Simulation summary

Zr6CoSe2 (P-62m)
functional: MACE-MPA-0 (machine-learned potential)
ΔH<sub>f</sub>: -0.7 eV/atom

LuNaRb<sub>2</sub>F<sub>6</sub> (I4/m, #87)
functional: SevenNet-l3i5 (machine-learned potential)
ΔH<sub>f</sub>: -3.4 eV/atom

W<sub>4</sub>MoTa<sub>3</sub> (Cmmm, #65)
functional: DFT-PBEsol
ΔH<sub>f</sub>: -0.1 eV/atom

Ba4Sr2Se3Te3 (P-1)
functional: r2SCAN+rVV10
ΔH<sub>f</sub>: -2.2 eV/atom

MgOCl (C2/m, #12)
functional: r2SCAN+D3(BJ)
ΔH<sub>f</sub>: -2.0 eV/atom

Ga<sub>3</sub>InTe<sub>3</sub>Se (P3m1, #156)
functional: r2SCAN+rVV10
remark: doubtful: it includes the strain energy of another functional's geometry
ΔH<sub>f</sub>: -0.5 eV/atom

AgBa<sub>2</sub>O<sub>2</sub>Cl (R-3m, #166)
functional: DFT-PBEsol
ΔH<sub>f</sub>: -2.1 eV/atom

GaScN<sub>2</sub> (Pmc2<sub>1</sub>, #26)
functional: DFT-PBEsol
ΔH<sub>f</sub>: -1.1 eV/atom

NaK2Cl3 (I4/mmm)
functional: PET-OMat-S (machine-learned potential)
ΔH<sub>f</sub>: -2.0 eV/atom

CuPdYMg (F-43m, #216)
functional: DFT-PBEsol
ΔH<sub>f</sub>: -0.5 eV/atom

CaCo2SiSb (I4mm)
functional: BEEF-vdW
ΔH<sub>f</sub>: -0.4 eV/atom

TiRhAs (P-62m)
functional: DFT (LDA)
remark: doubtful: it includes the strain energy of another functional's geometry
ΔH<sub>f</sub>: -0.9 eV/atom